First-principles data

Within DFT (LDA), a neutral vacant nitrogen site (Va_N) (next to 3 Al, 2 Sc and 1 Y) in YScAlN3 (#1) (periodic cell with 24 atoms) is found to have a calculated maximum gap around the Fermi energy of 0.515 eV and a calculated energy of the lowest unoccupied state relative to the highest occupied state of 0.000 eV. LaY2Se3 (#71) was studied in AM05, where its density of electronic states g(E) within roughly 0.4 eV on either side of the Fermi level equals 0.513 states/eV per atom. Within PET-OMat-S (machine-learned potential), NbW2V3C3 (#146) is found to have a heat of formation of -0.4 eV/atom. In experiments on CdSnO3 (R-3), the band gap is 3.07 eV (ilmenite). ilmenite cadmium metastannate was studied in AM05, where its calculated energy band gap equals 0.9 eV. The (100) surface of SrCuNiAs2 (I-4m2) (8.3 Å film) was studied in DFT (LDA) (remark: doubtful: it includes the strain energy of another functional's geometry), where its surface energy σ equals 1.1 J/m^2. A neutral monovacancy (Va_Rb) (site 1 of 8) in rubidium (#1) (periodic cell with 24 atoms) was studied in DFT-r2SCAN, where its density of electronic states g(E) within roughly 0.4 eV on either side of the Fermi level equals 0.845 states/eV per atom. A neutral lutetium-on-nickel antisite defect (Lu_Ni) in LuNi2Si2 (#139) (biaxially strained by -1% in the (001) plane, cell of 25 atoms) was studied in DFT-PBEsol, where its density of electronic states g(E) within roughly 0.4 eV on either side of the Fermi level equals 0.466 states/eV per atom. Lu3ScGa2Al2O12 (#146) was studied in DFT-PBE, where its c44 equals 72.16 GPa and its highest phonon frequency at q = 0 for the cell used in the calculation equals 666.4 cm⁻¹. Mg2Zn (#15) was studied in DFT-PBE, where its heat of formation equals 0.0 eV/atom. MgHfB4 (Pmmm) was studied in DFT-r2SCAN, where its density of electronic states g(E) within roughly 0.4 eV on either side of the Fermi level equals 0.201 states/eV per atom. TaTiMo10 (I4/mmm) was studied in MACE-MPA-0 (machine-learned potential), where its mean atomic volume equals 16 Å3/atom. Within r²SCAN+SOC, the (11-20) face of Pb2CGe (#160) (9.9 Å thick layer) is found to have a workfunction of 4.0 eV. Within DFT-PBEsol, the (010) face of α-molybdenum digermanide (7.0 Å thick layer) is found to have a workfunction of 4.6 eV. The (001) face of Pt2Mo-type VNi2 (11.3 Å thick layer) was studied in DFT-PBE, where its workfunction equals 4.5 eV. La2AlLuO6 (Pm) was studied in DFT-PBE, where its calculated energy band gap equals 3.7 eV. The (11-20) face of lithium niobite (#194) (7.2 Å thick layer) was studied in DFT-PBEsol, where its average nearest-neighbor distance equals 1.979 Å, its height difference between the highest and lowest nuclei in the film equals 5.710 Å and its shortest interatomic distance d_min equals 1.935 Å.